Calculated properties

When Al2AsSrZn (P3m1) is calculated with DFT-PBEsol, the ΔHf is -0.3 eV per atom.
When an ultrathin sheet of S3SeSn2 is calculated with MACE-MPA-0 (machine-learned potential), the ΔHf is -0.4 eV per atom.
When NbS3SeSn (P3m1) is calculated with PBE+D3(BJ), the ΔHf is -0.6 eV per atom.
We ran PBE+U on Ba3O9SrV2 (P6_3/mmc) and found that its ΔHf is -3.0 eV per atom.
We ran DFT-PBE on Li2Mg3As2S (P4/mmm) and found that its ΔHf is -0.8 eV per atom.
When Bi2GeSb2Te7 (P-3m1) is calculated with DFT (LDA) (remark: doubtful: it includes the strain energy of another functional's geometry), the ΔHf is -0.1 eV per atom.
When HfNbO7Y2 (Cm) is calculated with AM05 (remark: doubtful: it includes the strain energy of another functional's geometry), the ΔHf is -3.3 eV per atom.
When KLiMn2O4 (Pmm2) is calculated with DFT-PBE (remark: doubtful: it includes the strain energy of another functional's geometry), the ΔHf is -1.8 eV per atom.
When Al2B4N5P (P3m1) is calculated with DFT (LDA), the ΔHf is -1.0 eV per atom.
When BGaNSb (R3m) is calculated with SevenNet-0 (machine-learned potential), the ΔHf is 0.0 eV per atom.
We ran LAK on KO2STa (P4mm) (remark: doubtful: it includes the strain energy of another functional's geometry) and found that its ΔHf is -2.5 eV per atom.
When Al3C4Ti3 (P3m1) is calculated with DFT-PBEsol, the ΔHf is -0.2 eV per atom.